Simulation summary

We ran r2SCAN meta-GGA on Mo₃W₄ (I4/mmm) and found that its bulk modulus K is 299 GPa.
When In12V3WO28 (Imm2) is calculated with r2SCAN meta-GGA, the theoretical electronic band gap is 0.1 eV.